[HSE12s] (010) Pb4SnSe2Te3 surface (space group No. 44), 12.6 Å thick film: ionization energy = 4.62 eV
[HSE06] BaAgAl3 (space group No. 107), neutral Ba monovacancy, 25-atom host supercell, chemical potentials taken from the elemental phases (remark: doubtful: it includes the strain energy of another functional's geometry): defect formation energy = 3.41 eV
[r2SCAN] (100) Ta2Co2Al surface (space group No. 127), 10.2 Å thick film: work function = 4.17 eV
[r2SCAN+SOC] (110) Nb4N5 surface (space group No. 87), 14.5 Å thick film (remark: doubtful: it includes the strain energy of another functional's geometry): surface energy = 2.33 J/m2